We ran DFT (PBEsol) on In3P2As (P3m1) and found that its elastic modulus C44 is 26.49 GPa. When CoFe2Ni5 (Pmmm) (-2.4% biaxial strain parallel to (100), zero out-of-plane strain) is calculated with DFT (PBEsol), the average distance from each atom to its closest neighbor is 2.409 Å, the distance from iron to the closest atom in its first coordination shell is 2.402 Å and the largest Fe–ligand distance in the first coordination shell is 2.443 Å.